Simulation summary

At the B3LYP-D4/C-PCM level, the third transition state in the aqueous cleavage of the Si-Sb bond of Si(OH)3-SbH2 (a cluster model of antimony-doped silicon) by HF (3 further explicit waters, etchant at 1 mol/L, associative path; at this point: H transfer) shows an interatomic distance r(Si-Sb) for the bond to the departing group of 5.423 angstrom and an absolute value of the imaginary frequency of 897 cm-1. According to B3LYP-D4/C-PCM, Si(OH)3-SbH2 in an aqueous medium (initial state, bond at the dash not yet attacked) has an interatomic distance r(Si-Sb) for the bond to the departing group of 2.591 angstrom.